{"formula": "InAlN2", "sg": "P3m1", "xc": "PET-MAD-S 1.6 (machine-learned potential)", "formation enthalpy [eV per atom]": -0.8}
{"formula": "PtSe2", "sg": "Pa-3, #205", "xc": "GGA-PBE", "remark": "doubtful: it includes the strain energy of another functional's geometry", "formation enthalpy [eV per atom]": -0.2}
{"formula": "Ti3Ta3Al2C4", "sg": "P3m1, #156", "xc": "MACE-MPA-0 (machine-learned potential)", "formation enthalpy [eV per atom]": -0.7}
{"formula": "MgScZr6Si8", "sg": "C2, #5", "xc": "rVV10", "remark": "doubtful: it includes the strain energy of another functional's geometry", "formation enthalpy [eV per atom]": -0.7}
{"formula": "B1 ZrN", "xc": "GGA-PBEsol", "formation enthalpy [eV per atom]": -2.0, "experiment": "formation enthalpy -365.3 kJ/mol, or -1.8928 eV/atom (298.15 K)"}
{"formula": "pyrochlore Y2Hf2O7", "sg": "Fd-3m, #227", "xc": "PW91", "remark": "doubtful: it includes the strain energy of another functional's geometry", "formation enthalpy [eV per atom]": -3.7}
{"formula": "Cs5ClBr4", "sg": "I4/m", "xc": "PET-OMAD-S (machine-learned potential)", "formation enthalpy [eV per atom]": -1.9}
{"formula": "HfSnS4", "sg": "Imma", "xc": "PET-OMAD-S (machine-learned potential)", "formation enthalpy [eV per atom]": -1.0}
{"formula": "In3PAs2", "sg": "Imm2", "xc": "TPSS", "remark": "doubtful: it includes the strain energy of another functional's geometry", "formation enthalpy [eV per atom]": -0.2}
{"formula": "CdAuP3", "sg": "C2/m, #12", "xc": "GGA-PBEsol", "formation enthalpy [eV per atom]": 0.0}
{"formula": "Rb5Sr2Bi3", "sg": "I4/mmm, #139", "xc": "GGA-PBEsol", "formation enthalpy [eV per atom]": -0.5}
{"formula": "SnO2", "sg": "P63/mmc", "xc": "SCAN", "remark": "doubtful: it includes the strain energy of another functional's geometry", "formation enthalpy [eV per atom]": -1.3, "experiment": "SnO2 (rutile, P42/mnm): formation enthalpy -138.8 kcal/mol, or -2.006 eV/atom"}
{"formula": "FeCoNi", "sg": "P2/m", "xc": "MACE-MPA-0 (machine-learned potential)", "formation enthalpy [eV per atom]": 0.0}
{"formula": "Sc6GaTe2", "sg": "P-62m, #189", "xc": "GGA-PBE", "remark": "doubtful: it includes the strain energy of another functional's geometry", "formation enthalpy [eV per atom]": -0.7}
{"formula": "VReSe4", "case": "free-standing 2D crystal", "xc": "LDA", "formation enthalpy [eV per atom]": -0.5}
{"formula": "Hf2Ti2N4Br3Cl", "sg": "Pm, #6", "xc": "LDA", "remark": "doubtful: it includes the strain energy of another functional's geometry", "formation enthalpy [eV per atom]": -1.9}